Within r²SCAN, Ru substituting for Si at the (011) twin boundary in C54 TiSi2 (one solute atom per 1.13 nm², with a the shortest axis and c the longest) (remark: not checked against measurements) is found to have an E_seg at the most stable segregation site, relative to a substitutional site in bulk TiSi2 (negative if bound) of -0.61 eV.